First-principles data

compound	symmetry	theory	result
intermetallic CaPtIn2(010) slab	Cmcm	DFT (r2SCAN)	work function φ 3.03 eV
magnesium aluminum phosphide Mg3Al2P4	P-42m	DFT (r2SCAN)	E_form -0.60 eV per atom